First-principles data

211 MAX phase AlCTa2, -2.4% biaxial strain in the (10-10) plane by r²SCAN => lattice constant c 13.59 Å, ρ_calc 12.03 g/cm^3, mean nearest-neighbour (NN) spacing 2.314 Å, shortest Ta–neighbor distance in the first coordination shell 2.155 Å, longest Ta bond length in the first coordination shell 2.182 Å, strain perpendicular to the (10-10) plane 1.845 % [experimental value: unstrained AlCTa2 (MAX phase, P63/mmc): a = 3.07, c = 13.8 Å; unstrained AlCTa2 (P63/mmc): density = 11.46 g/cm³]
ZnO (F-43m) by MS1 => calculated E_g 0.87 eV [experimental value: band gap = 3.27 eV (zinc blende)]
Cu2P4Sr (I4/mmm) by LDA => D(E) averaged from about 0.2 eV below to about 0.2 eV above E_F 0.313 states/eV per atom
NiO6P2 (C2/m), on the lattice of NiV2O6 by PBEsol => lowest zone-center optical phonon frequency (negative if imaginary) -306.3 cm^-1